Simulation summary

crystal  space group  system  method  remark  net spin moment [μB per atom]
CuCo  Pm-3m, #221  -  PBEsol  -  0.7
Am2O2BrCl  P4mm, #99  -  r²SCAN  -  2.0
NiPd2Fe8Mn  Pmm2, #25  -  r²SCAN  -  2.3
MnFe4Pt3  Pm  -2% biaxial strain in the (001) plane  PBEsol  -  0.0
Ni2PdPtFe4  Cmmm, #65  under 5 GPa pressure  LDA  -  1.5
PtFe2Mo  I-4m2, #119  -  TASK  doubtful  1.0
MnCs2F5  P4/mmm, #123  biaxially strained by +1.5% in the (001) plane  B1WC  not the ground state  0.5
MnMoCrV  P4_2/mmc, #131  -  PBEsol  -  0.0